{"formula": "Ba3ScSn2O9", "sg": "P-3m1", "xc": "DFT (r2SCAN)", "normalized volume derivative of the magnetic moment, (V/M)(dM/dV)": 0.31, "modulus of hydrostatic compression [GPa]": 146}
{"formula": "IrSrBa6", "sg": "C2/c, no. 15", "xc": "DFT (r2SCAN)", "normalized volume derivative of the magnetic moment, (V/M)(dM/dV)": -0.72, "modulus of hydrostatic compression [GPa]": 9.3}
{"formula": "VZrS4", "sg": "C2/m, no. 12", "xc": "r2SCAN+rVV10", "normalized volume derivative of the magnetic moment, (V/M)(dM/dV)": 0.01, "modulus of hydrostatic compression [GPa]": 31.3}
{"formula": "In3La5", "sg": "I4/mcm, no. 140", "xc": "DFT (r2SCAN)", "normalized volume derivative of the magnetic moment, (V/M)(dM/dV)": 3.65, "modulus of hydrostatic compression [GPa]": 39.1}